formula	system	functional	remark	quadrupole interaction constant eQV_zz/h for zirconium-91 [MHz]	EFG asymmetry parameter η
baddeleyite (ZrO2)	Cl replacing O (Cl_O), charge 0, spin 1/2, on the O site with 3 Zr at a mean 2.09 Å, about C1 symmetry, nucleus: Zr with 7 O at 2.06 to 2.30 Å, 3.3 Å from the atom with the most spin	hybrid DFT (HSE06)	not checked against measurements	-20.8	0.41